Computed values

At the r²SCAN level, an O atom (bonded to 3 In and 1 Ga at 1.85 to 2.38 Å) in non-crystalline In–Ga–Zn oxide with [In]:[Ga]:[Zn] = 3:1:2 (defect-free, melt-quenched sample 6) (remark: such values missed their lab check; a learned potential made the glass) shows a quadrupole coupling C_Q of ¹⁷O of 2.96 MHz and a field-gradient asymmetry η of 0.88.

At the harmonic transition-state theory on optB88-vdW//rev-vdW-DF2 level, the reaction Ta((CH3)3CN)(N(CH3)2)* → Ta((CH3)3CN)* + N(CH3)2* on N-terminated ε-TaN(10-11) (remark: the same calculation in rev-vdW-DF2 missed its lab check on barriers; only an estimate, as no saddle converged) shows a log10 of the forward rate constant in s⁻¹ (200 °C) of 6.2, a log10 of the forward rate constant in s⁻¹ (300 °C) of 7.4, a log10 of the forward rate constant in s⁻¹ (400 °C) of 8.3 and a log10 of the backward rate constant in s⁻¹ (300 °C, per site at unit coverages) of 10.6.

According to RPBE//rev-vdW-DF2, the reaction TiCl2* + H* → TiCl* + HCl* on Si-terminated TiSi(210) (axes b < c < a) (remark: this method puts whole depositions too far uphill) has a reaction energy (each species adsorbed separately) of 2.14 eV.

According to HSE06 + Boltzmann transport with a constant mean free path, Zn₂CaSi₂ in I4/mmm, #139 (r2SCAN-relaxed structure) (remark: the same calculation in r2SCAN missed its lab check; a component's sign depends on the scattering that is assumed) has an ordinary weak-field Hall coefficient at 295 K (negative if electron-like) (field along a) of 4.38 ×10⁻¹⁰ m³/C, an ordinary weak-field Hall coefficient at 295 K (negative if electron-like) (field along c) of -4.02 ×10⁻¹⁰ m³/C and an ordinary weak-field Hall coefficient at 295 K (negative if electron-like) (averaged over directions) of 1.58 ×10⁻¹⁰ m³/C.